cubic ZnLa (Pm-3m, no. 221) was studied in DFT (PBEsol), where its N(E) within ~0.2 eV of E_F equals 1.000 states/eV per atom, its Fermi-surface average of v_F equals 4.421 10⁵ m/s, its G_Hill equals 27.27 GPa, its Hill Young's modulus E_H equals 69.89 GPa, its elastic stiffness constant C11 equals 73.98 GPa and its elastic stiffness constant C12 equals 42.97 GPa.
hexagonal PbPtBa (P-6m2, no. 187) was studied in DFT (PBE), where its N(E) within ~0.2 eV of E_F equals 0.637 states/eV per atom and its Fermi-surface average of v_F equals 5.419 10⁵ m/s.
In the lab, Mo (Im-3m) shows a shear modulus of 125.6 GPa, a Young's modulus of 320 GPa (bcc, 293 K), a C11 of 460 GPa (single crystal, 293 K, ultrasonic) and a C12 of 176 GPa (bcc, single crystal, 298 K). Within DFT (PBE), Mo (Im-3m) is found to have a N(E) within ~0.2 eV of E_F of 0.630 states/eV per atom, a Fermi-surface average of v_F of 7.782 10⁵ m/s, a G_Hill of 119.4 GPa, a Hill Young's modulus E_H of 310.5 GPa, an elastic stiffness constant C11 of 459.0 GPa and an elastic stiffness constant C12 of 158.8 GPa.
Within DFT (r2SCAN), trigonal CuMnTe2 (P-3m1, no. 164) is found to have a N(E) within ~0.2 eV of E_F of 0.328 states/eV per atom, a Fermi-surface average of v_F of 6.335 10⁵ m/s, a spin polarization near E_F of 76.46 % and a largest atomic spin magnetic moment of 4.115 Bohr magnetons.
Within DFT (PBE), L10 PdNi (shear strain of +2.4% between the [100] and [001] directions) is found to have a N(E) within ~0.2 eV of E_F of 1.669 states/eV per atom, a Fermi-surface average of v_F of 2.711 10⁵ m/s, a spin polarization near E_F of -76.92 %, a largest atomic spin magnetic moment of 0.773 Bohr magnetons, a strain energy E_s of 2.542 meV atom⁻¹ and a shear stress τ of 2.523 GPa.
Within DFT (PBE), MoP (P-6m2) (+1.6% uniaxial strain along [0001]) is found to have a N(E) within ~0.2 eV of E_F of 0.397 states/eV per atom, a Fermi-surface average of v_F of 6.125 10⁵ m/s, a strain energy E_s of 4.404 meV atom⁻¹ and a uniaxial stress σ (positive in tension) of 5.986 GPa.
Within DFT (PBEsol), BaGdSi4 (Immm) is found to have a N(E) within ~0.2 eV of E_F of 0.508 states/eV per atom, a spin polarization near E_F of -18.23 % and a largest atomic spin magnetic moment of 6.747 Bohr magnetons.
tetragonal NiZr2 (I4/mcm, no. 140) was studied in TPSS, where its N(E) within ~0.2 eV of E_F equals 1.000 states/eV per atom.
Within DFT (LDA), cubic SnMg2Cd (F-43m, no. 216) (remark: doubtful) is found to have a N(E) within ~0.2 eV of E_F of 0.421 states/eV per atom.
monoclinic BiSb6 (C2/m, no. 12) was studied in SCAN, where its N(E) within ~0.2 eV of E_F equals 0.488 states/eV per atom.
CrB-type ZrCu (+1.5% (100) biaxial strain) was studied in optB86b-vdW, where its N(E) within ~0.2 eV of E_F equals 0.995 states/eV per atom and its Fermi-surface average of v_F equals 2.339 10⁵ m/s.
Within DFT (PBEsol), trigonal Ta3Al3C4 (P-3m1, no. 164) (pressurized to 5 GPa) is found to have a N(E) within ~0.2 eV of E_F of 0.636 states/eV per atom.
monoclinic Pt3ZrSi3Ge (Pm, no. 6) was studied in DFT (PBE), where its N(E) within ~0.2 eV of E_F equals 0.444 states/eV per atom.
cubic RuHfSi (F-43m, no. 216) was studied in DFT (PBEsol), where its N(E) within ~0.2 eV of E_F equals 1.267 states/eV per atom and its Fermi-surface average of v_F equals 3.065 10⁵ m/s.
orthorhombic NbVS4 (Cmmm, no. 65) (pressurized to 8 GPa) was studied in DFT (PBEsol), where its N(E) within ~0.2 eV of E_F equals 0.610 states/eV per atom.
rhombohedral In2NSb (R3m, no. 160) (-0.75% [11-20] uniaxial strain) was studied in DFT (PBE), where its N(E) within ~0.2 eV of E_F equals 0.313 states/eV per atom.
cubic PtFe7 (Im-3m, no. 229) was studied in DFT (LDA) (remark: doubtful), where its N(E) within ~0.2 eV of E_F equals 1.097 states/eV per atom and its spin polarization near E_F equals 5.91 %.
trigonal Al3CuNi (P3m1, no. 156) (shear strain of +2.4% between the [1-100] and [0001] directions) was studied in DFT (PBE), where its N(E) within ~0.2 eV of E_F equals 0.202 states/eV per atom, its strain energy E_s equals 2.055 meV atom⁻¹ and its shear stress τ equals 1.953 GPa.
Within DFT (r2SCAN), RhAl3 (R-3m) is found to have a N(E) within ~0.2 eV of E_F of 0.432 states/eV per atom and a Fermi-surface average of v_F of 6.271 10⁵ m/s.
Within RPBE, hcp Mg (+2% biaxial strain parallel to (0001), zero out-of-plane strain) is found to have a N(E) within ~0.2 eV of E_F of 0.419 states/eV per atom and a Fermi-surface average of v_F of 9.919 10⁵ m/s.
Within DFT (r2SCAN), rock-salt HfC (Fm-3m) (-2.4% biaxial strain in the (001) plane) is found to have a N(E) within ~0.2 eV of E_F of 0.130 states/eV per atom.
Within RPBE, tetragonal ZnPd2Ti (P4/mmm, no. 123) (+2% (001) biaxial strain) is found to have a N(E) within ~0.2 eV of E_F of 0.929 states/eV per atom, a Fermi-surface average of v_F of 2.806 10⁵ m/s, a strain energy E_s of 7.854 meV atom⁻¹ and an average of the two in-plane principal stresses (tension taken as positive) of 4.015 GPa.
Within MS2, NaCl-type BiLa is found to have a N(E) within ~0.2 eV of E_F of 0.146 states/eV per atom.
NbW2 (I4/mmm) was studied in DFT (PBE), where its N(E) within ~0.2 eV of E_F equals 0.392 states/eV per atom and its Fermi-surface average of v_F equals 8.391 10⁵ m/s.
Within DFT (LDA), trigonal CuCrSeTe (P3m1, no. 156) ([0001] axis strained by +1.6%, remaining dimensions unchanged) is found to have a N(E) within ~0.2 eV of E_F of 0.266 states/eV per atom, a Fermi-surface average of v_F of 3.301 10⁵ m/s, a spin polarization near E_F of 68.97 % and a largest atomic spin magnetic moment of 3.231 Bohr magnetons.
Within DFT (PBE), orthorhombic AlAuH4 (Cmmm, no. 65) is found to have a N(E) within ~0.2 eV of E_F of 0.019 states/eV per atom.
Within LAK, tetragonal NbBiSr2O6 (P4/mmm, no. 123) is found to have a N(E) within ~0.2 eV of E_F of 0.120 states/eV per atom.
AuNiPdSn (P3m1) (-2.4% biaxial strain in the (11-20) plane) was studied in DFT (PBE), where its N(E) within ~0.2 eV of E_F equals 0.529 states/eV per atom, its Fermi-surface average of v_F equals 4.610 10⁵ m/s, its strain energy E_s equals 5.320 meV atom⁻¹ and its average of the two in-plane principal stresses (tension taken as positive) equals -2.121 GPa.
hexagonal MoPBr (P-6m2, no. 187) (pressurized to 6 GPa) was studied in r2SCAN+rVV10, where its N(E) within ~0.2 eV of E_F equals 0.760 states/eV per atom.
Ag3Pd3Sn2 (Pm) was studied in DFT (LDA), where its N(E) within ~0.2 eV of E_F equals 0.341 states/eV per atom.
Within DFT (PBEsol), tetragonal WLaKO4 (I4mm, no. 107) is found to have a N(E) within ~0.2 eV of E_F of 0.411 states/eV per atom.
Within DFT (r2SCAN), orthorhombic GeSiCSn (Pmm2, no. 25) is found to have a N(E) within ~0.2 eV of E_F of 0.268 states/eV per atom and a Fermi-surface average of v_F of 8.494 10⁵ m/s.